Calculated properties

* gas-phase reaction BiH2(NH2) → BiH2 + NH2: CCSD(T)//PBE0-D3(BJ) (remark: not checked against measurements) bond-breaking enthalpy at 298 K 213.0 kJ/mol
* the gas-phase reaction Ge(OH)2 → Ge(OH) + OH: CCSD(T)//PBE0-D3(BJ) (remark: not checked against measurements) bond-breaking enthalpy at 298 K 444.1 kJ/mol